{"compound": "rhombohedral cesium gallium vanadium chloride (Cs₄GaVCl₁₂)", "space_group": "R-3m", "method": "SevenNet-0 (machine-learned potential)", "remark": "without LO-TO splitting", "maximum zone-center phonon frequency (no LO-TO splitting) [1/cm]": 336}
{"compound": "rhombohedral Ag1 As1 O3", "space_group": "R3m", "method": "GGA-PBE", "remark": "doubtful: it relaxed to a cell whose proportions differ from the given one's by over 8%", "formation energy per atom [eV atom⁻¹]": -0.4}
{"compound": "orthorhombic intermetallic MnPtCo₂Ni₄", "space_group": "Pmm2", "method": "AM05", "average DOS within approximately ±0.2 eV of the Fermi level [states/eV per atom]": 1.534, "DOS spin polarization near EF [%]": -19.59, "largest local magnetic moment (spin contribution) [μB]": 2.703}
{"compound": "MnP-type NiGe", "system": "[100] axis strained uniaxially by +1.6%", "method": "GGA-PBEsol", "average DOS within approximately ±0.2 eV of the Fermi level [states/eV per atom]": 0.303, "strain energy per atom [meV atom⁻¹]": 1.567, "axial stress under uniaxial loading (tensile positive) [GPa]": 2.284}
{"compound": "HfSnS2Se2", "space_group": "P3m1", "method": "rVV10", "remark": "without LO-TO splitting", "maximum zone-center phonon frequency (no LO-TO splitting) [1/cm]": 306}
{"compound": "trigonal S1 Se2 Te1 Zn4", "space_group": "P3m1", "method": "GGA-PBE", "formation energy per atom [eV atom⁻¹]": -0.6}
{"compound": "GeSn5", "space_group": "P3m1", "system": "-4.5% uniaxial strain along [0001]", "method": "LAK", "computed band gap [eV]": 0.0}
{"compound": "monoclinic tungsten molybdenum nitride (WMo₅N₆)", "space_group": "C2/m", "method": "PET-OMAD-S (machine-learned potential)", "volume per atom [Å^3/atom]": 10}
{"compound": "trigonal intermetallic PtCuAl₂", "space_group": "P-3m1", "method": "GGA-PBEsol", "crystallographic density Dx [g/cm³]": 8.150, "mean nearest-neighbour (NN) spacing [Å]": 2.537, "unit-cell parameter a [Å]": 3.803, "c [Å]": 5.085, "mean Pt-site bond distance (CN = 8) [Å]": 2.539}
{"compound": "monoclinic barium lanthanum niobium oxide (Ba₂LaNbO₆)", "space_group": "C2/m", "system": "under biaxial strain of -1.2% in the (001) plane", "method": "PW91", "computed lowest direct band-gap energy E_dir [eV]": 3.215}
{"compound": "tetragonal yttrium cobalt germanide (YCoGe₅)", "space_group": "P4/mmm", "method": "PET-OMat-S (machine-learned potential)", "polycrystalline shear modulus in the Voigt-Reuss-Hill approximation [GPa]": 25.92, "aggregate Young's modulus Y (VRH) [GPa]": 70.30, "elastic stiffness c11 [GPa]": 115.0, "elastic stiffness c12 [GPa]": 74.63, "elastic stiffness c13 [GPa]": 57.97, "elastic stiffness c33 [GPa]": 123.2}
{"compound": "orthorhombic Ge1 Se2", "space_group": "Ibam", "method": "DFT-LDA", "CBM effective mass [mₑ]": 0.47}